Calculated properties

| crystal | space group | method | ⟨μ_spin(Fe)⟩ including induced moments [μ_B] | ⟨μ_spin(Co)⟩ including induced moments [μ_B] |
|---|---|---|---|---|
| orthorhombic Mg2FeCoGe2 | Ibam | r2SCAN | 2.38 | 1.41 |